Calculated properties

isolated Co adatom on Ru(0001) whose top layer contains Zr at a fraction of 1/4
functional: transition-state theory on RPBE with r2SCAN+rVV10's prefactor
remark: not checked against measurements; the added element's arrangement is assumed
jump rate per path along the easiest diffusion direction at 25 °C: 0.00034 s⁻¹
jump rate per path along the easiest diffusion direction at 100 °C: 0.62 s⁻¹
jump rate per path along the easiest diffusion direction at 250 °C: 3200 s⁻¹
jump rate per path along the easiest diffusion direction at 400 °C: 370000 s⁻¹

single Mn adatom on the Ag(110) surface
functional: transition-state theory on r2SCAN+rVV10
remark: this method missed its lab check on barriers
jump rate per path along the easiest diffusion direction at 25 °C: 2e+09 s⁻¹
jump rate per path along the easiest diffusion direction at 100 °C: 8e+09 s⁻¹
jump rate per path along the easiest diffusion direction at 250 °C: 3.8e+10 s⁻¹
jump rate per path along the easiest diffusion direction at 400 °C: 9e+10 s⁻¹

one chromium atom adsorbed on a 1T-phase PtSe2 monolayer
functional: transition-state theory on HSE06//r2SCAN+rVV10 with r2SCAN+rVV10's prefactor
remark: the same calculation in r2SCAN+rVV10 missed its lab check on barriers; the program warned about an electronic state; may depend on the cell and k-mesh; assumes that the spin changes freely along the path; only a scale, as the barrier is under 3 kT
jump rate per path along the easiest diffusion direction at 25 °C: 5.6e+11 s⁻¹
jump rate per path along the easiest diffusion direction at 100 °C: 8.1e+11 s⁻¹
jump rate per path along the easiest diffusion direction at 250 °C: 1.2e+12 s⁻¹
jump rate per path along the easiest diffusion direction at 400 °C: 1.6e+12 s⁻¹

isolated Co adatom on Cu(111) whose top layer contains Bi at a fraction of 1/4
functional: transition-state theory on RPBE with r2SCAN+rVV10's prefactor
remark: not checked against measurements; the added element's arrangement is assumed
jump rate per path along the easiest diffusion direction at 25 °C: 52000 s⁻¹
jump rate per path along the easiest diffusion direction at 100 °C: 1.8e+06 s⁻¹
jump rate per path along the easiest diffusion direction at 250 °C: 1.1e+08 s⁻¹
jump rate per path along the easiest diffusion direction at 400 °C: 1e+09 s⁻¹

a single Ni adatom on bare MgO(100)
functional: transition-state theory on HSE06//r2SCAN+rVV10 with r2SCAN+rVV10's prefactor
remark: the same calculation in r2SCAN+rVV10 missed its lab check on barriers; assumes that the spin changes freely along the path
jump rate per path along the easiest diffusion direction at 25 °C: 5.9e+07 s⁻¹
jump rate per path along the easiest diffusion direction at 100 °C: 4.7e+08 s⁻¹
jump rate per path along the easiest diffusion direction at 250 °C: 5e+09 s⁻¹
jump rate per path along the easiest diffusion direction at 400 °C: 1.9e+10 s⁻¹

single silver adatom on a bare GaAs(110) surface
functional: transition-state theory on PBEsol with r2SCAN+rVV10's prefactor
remark: the same calculation in r2SCAN+rVV10 missed its lab check on barriers; the prefactor is assumed, and may be tenfold off
jump rate per path along the easiest diffusion direction at 25 °C: 4.1e+10 s⁻¹

isolated W adatom on a pseudomorphic Ru monolayer on Ir(111)
functional: transition-state theory on PBEsol with r2SCAN+rVV10's prefactor
remark: not checked against measurements; the added element's arrangement is assumed
jump rate per path along the easiest diffusion direction at 25 °C: 37 s⁻¹
jump rate per path along the easiest diffusion direction at 100 °C: 5500 s⁻¹
jump rate per path along the easiest diffusion direction at 250 °C: 1.6e+06 s⁻¹
jump rate per path along the easiest diffusion direction at 400 °C: 3.8e+07 s⁻¹

a single Mo adatom on monolayer h-BN under 3% of biaxial tension
functional: transition-state theory on PBEsol
remark: the same calculation in r2SCAN+rVV10 missed its lab check on barriers; a barrier under about 0.01 eV isn't resolved; a closer site of lower spin may have been missed; the prefactor is assumed, and may be tenfold off; only a scale, as the barrier is under 3 kT
jump rate per path along the easiest diffusion direction at 25 °C: 6.2e+12 s⁻¹
jump rate per path along the easiest diffusion direction at 100 °C: 7.8e+12 s⁻¹
jump rate per path along the easiest diffusion direction at 250 °C: 1.1e+13 s⁻¹
jump rate per path along the easiest diffusion direction at 400 °C: 1.4e+13 s⁻¹

single C adatom on the Ta(100) surface
functional: transition-state theory on r2SCAN+rVV10
remark: this method missed its lab check on barriers
jump rate per path along the easiest diffusion direction at 25 °C: 3.9e-21 s⁻¹
jump rate per path along the easiest diffusion direction at 100 °C: 2.1e-14 s⁻¹
jump rate per path along the easiest diffusion direction at 250 °C: 9.5e-07 s⁻¹
jump rate per path along the easiest diffusion direction at 400 °C: 0.017 s⁻¹

a single Al adatom on Rh(111) under 3% of biaxial compression
functional: transition-state theory on RPBE with PBEsol's prefactor
remark: not checked against measurements
jump rate per path along the easiest diffusion direction at 25 °C: 1.2e+10 s⁻¹
jump rate per path along the easiest diffusion direction at 100 °C: 3.8e+10 s⁻¹
jump rate per path along the easiest diffusion direction at 250 °C: 1.4e+11 s⁻¹

single V atom adsorbed on Pd(100)
functional: transition-state theory on PBEsol
remark: the same calculation in r2SCAN+rVV10 missed its lab check on barriers; the adatom is metastable, as it's lower once it enters or rearranges the surface
jump rate per path along the easiest diffusion direction at 25 °C: 5.5e-15 s⁻¹
jump rate per path along the easiest diffusion direction at 100 °C: 1.5e-09 s⁻¹
jump rate per path along the easiest diffusion direction at 250 °C: 0.0024 s⁻¹
jump rate per path along the easiest diffusion direction at 400 °C: 6.6 s⁻¹

single zinc adatom on a bare TaC(100) surface
functional: transition-state theory on r2SCAN+rVV10
remark: this method missed its lab check on barriers; only a scale, as the barrier is under 3 kT
jump rate per path along the easiest diffusion direction at 25 °C: 5.2e+11 s⁻¹
jump rate per path along the easiest diffusion direction at 100 °C: 6e+11 s⁻¹
jump rate per path along the easiest diffusion direction at 250 °C: 7e+11 s⁻¹
jump rate per path along the easiest diffusion direction at 400 °C: 7.6e+11 s⁻¹

single Mo atom adsorbed on Al(111) at a biaxial strain of −1.5%
functional: transition-state theory on PBEsol with r2SCAN+rVV10's prefactor
remark: not checked against measurements; the search for paths was incomplete; a saddle lies slightly off the traced path; functionals disagree on its spin; only a scale, as the barrier is under 3 kT
jump rate per path along the easiest diffusion direction at 100 °C: 2.1e+11 s⁻¹
jump rate per path along the easiest diffusion direction at 250 °C: 4.6e+11 s⁻¹
jump rate per path along the easiest diffusion direction at 400 °C: 7.2e+11 s⁻¹

single adsorbed silver atom on (110)-oriented molybdenum strained 3% in biaxial tension
functional: transition-state theory on r2SCAN+rVV10
remark: not checked against measurements
jump rate per path along the easiest diffusion direction at 25 °C: 3.4e+08 s⁻¹
jump rate per path along the easiest diffusion direction at 100 °C: 1.5e+09 s⁻¹
jump rate per path along the easiest diffusion direction at 250 °C: 8.4e+09 s⁻¹
jump rate per path along the easiest diffusion direction at 400 °C: 2.2e+10 s⁻¹

single Ge adatom on the W(110) surface
functional: transition-state theory on r2SCAN+rVV10
remark: this method missed its lab check on barriers
jump rate per path along the easiest diffusion direction at 25 °C: 3.9 s⁻¹
jump rate per path along the easiest diffusion direction at 100 °C: 960 s⁻¹
jump rate per path along the easiest diffusion direction at 250 °C: 510000 s⁻¹
jump rate per path along the easiest diffusion direction at 400 °C: 1.7e+07 s⁻¹

one Cu atom coadsorbed with 0.25 monolayer of N on Pt(111)
functional: transition-state theory on PBEsol with r2SCAN+rVV10's prefactor
remark: not checked against measurements; the added element's arrangement is assumed
jump rate per path along the easiest diffusion direction at 25 °C: 8.2e+06 s⁻¹
jump rate per path along the easiest diffusion direction at 100 °C: 1.1e+08 s⁻¹
jump rate per path along the easiest diffusion direction at 250 °C: 2e+09 s⁻¹
jump rate per path along the easiest diffusion direction at 400 °C: 9.9e+09 s⁻¹

a single Ru adatom on monolayer WS2 under 3% of biaxial tension
functional: transition-state theory on PBEsol with r2SCAN+rVV10's prefactor
remark: the same calculation in r2SCAN+rVV10 missed its lab check on barriers
jump rate per path along the easiest diffusion direction at 25 °C: 7.8e-06 s⁻¹
jump rate per path along the easiest diffusion direction at 100 °C: 0.031 s⁻¹
jump rate per path along the easiest diffusion direction at 250 °C: 380 s⁻¹
jump rate per path along the easiest diffusion direction at 400 °C: 72000 s⁻¹

single indium adatom on a bare ZrN(100) surface
functional: transition-state theory on RPBE with r2SCAN+rVV10's prefactor
remark: the same calculation in r2SCAN+rVV10 missed its lab check on barriers; the program warned about an electronic state
jump rate per path along the easiest diffusion direction at 25 °C: 27000 s⁻¹
jump rate per path along the easiest diffusion direction at 100 °C: 1.1e+06 s⁻¹
jump rate per path along the easiest diffusion direction at 250 °C: 6.8e+07 s⁻¹
jump rate per path along the easiest diffusion direction at 400 °C: 6.9e+08 s⁻¹

a single Pd adatom on bare β-Si3N4(0001)
functional: transition-state theory on rev-vdW-DF2 with r2SCAN+rVV10's prefactor
remark: the same calculation in r2SCAN+rVV10 missed its lab check on barriers; the surface is metastable, as it has a lower form
jump rate per path along the easiest diffusion direction at 25 °C: 1.2e-21 s⁻¹
jump rate per path along the easiest diffusion direction at 100 °C: 7.5e-15 s⁻¹
jump rate per path along the easiest diffusion direction at 250 °C: 4.3e-07 s⁻¹
jump rate per path along the easiest diffusion direction at 400 °C: 0.0085 s⁻¹

Nb/Nb(100), single adatom
functional: transition-state theory on PBEsol with r2SCAN+rVV10's prefactor
remark: the same calculation in r2SCAN+rVV10 missed its lab check on barriers
jump rate per path along the easiest diffusion direction at 25 °C: 0.0064 s⁻¹
jump rate per path along the easiest diffusion direction at 100 °C: 6.0 s⁻¹
jump rate per path along the easiest diffusion direction at 250 °C: 15000 s⁻¹
jump rate per path along the easiest diffusion direction at 400 °C: 1.1e+06 s⁻¹

single Al adatom on 1L-WSe2
functional: transition-state theory on rev-vdW-DF2 with r2SCAN+rVV10's prefactor
remark: the same calculation in r2SCAN+rVV10 missed its lab check on barriers; the program warned about an electronic state
jump rate per path along the easiest diffusion direction at 25 °C: 4.9e+09 s⁻¹
jump rate per path along the easiest diffusion direction at 100 °C: 1.9e+10 s⁻¹
jump rate per path along the easiest diffusion direction at 250 °C: 8.6e+10 s⁻¹

single Ni adatom on unpassivated W-terminated WC(0001)
functional: transition-state theory on RPBE with r2SCAN+rVV10's prefactor
remark: the same calculation in r2SCAN+rVV10 missed its lab check on barriers
jump rate per path along the easiest diffusion direction at 25 °C: 300000 s⁻¹
jump rate per path along the easiest diffusion direction at 100 °C: 8e+06 s⁻¹
jump rate per path along the easiest diffusion direction at 250 °C: 3.4e+08 s⁻¹
jump rate per path along the easiest diffusion direction at 400 °C: 2.7e+09 s⁻¹

homoepitaxial Ti adatom on Ti(0001) under 3% biaxial compressive strain
functional: transition-state theory on PBEsol
remark: not checked against measurements; the search for paths was incomplete; the clean slab's structure differs between functionals; the prefactor is assumed, and may be tenfold off; only a scale, as the barrier is under 3 kT
jump rate per path along the easiest diffusion direction at 25 °C: 3.7e+12 s⁻¹
jump rate per path along the easiest diffusion direction at 100 °C: 5.2e+12 s⁻¹
jump rate per path along the easiest diffusion direction at 250 °C: 8.2e+12 s⁻¹
jump rate per path along the easiest diffusion direction at 400 °C: 1.1e+13 s⁻¹